At the RPBE//PBE0-D3(BJ) level, the gas-phase reaction Mo(acac)3 → Mo(CH3C(O)CHC(CH2)O)(acac)2 + H (acac: acetylacetonate) (remark: not checked against measurements) shows a Δ$_r$H(298 K) of 305.7 kJ/mol. According to PBE0-D3(BJ)//ωB97X-D3(BJ), the gas-phase dissociation BMe2(NMe3) → BMe2 + NMe3 (remark: not checked against measurements) has a bond dissociation energy at 0 K of 1.04 eV.